Computed values

rhombohedral RbNaTa₂O₆ (R3m, No. 160) | DD-r²SCANH with spin-orbit coupling | calculated band gap: 4.42 eV
orthorhombic rubidium tetrathiotungstate (Pnma, No. 62) | an optimally tuned hybrid with spin-orbit coupling | calculated band gap: 3.56 eV